DFT results

cubic Au₂InScF₆ (Fm3̄m, No. 225)
functional: DFT-r2SCAN
remark: doubtful: it includes the strain energy of another functional's geometry
energy of formation: -2.2 eV/atom

rhombohedral KAgO (R3m, No. 160)
functional: DFT-r2SCAN
energy of formation: -0.5 eV/atom

CaLaFe2O6 (Fm-3m)
functional: DFT-PBE
energy of formation: -2.2 eV/atom

trigonal Sn₂GeSe₆ (P3̄1m, No. 162)
functional: PBEsol+D3
remark: doubtful: it includes the strain energy of another functional's geometry
energy of formation: -0.3 eV/atom

rhombohedral In₂Al₂O₃S₃ (R3, No. 146)
functional: MACE-MPA-0 (machine-learned potential)
energy of formation: -1.3 eV/atom

orthorhombic ZrNbTi₂Si₄ (Pmm2, No. 25)
functional: DFT (LDA)
remark: doubtful: it includes the strain energy of another functional's geometry
energy of formation: -0.6 eV/atom

tetragonal ordered Ga₀.₅Sc₀.₅N (P4̄m2, No. 115)
functional: PET-OMat-S (machine-learned potential)
energy of formation: -1.0 eV/atom

In2CS (P3m1)
functional: rSCAN
energy of formation: 0.1 eV/atom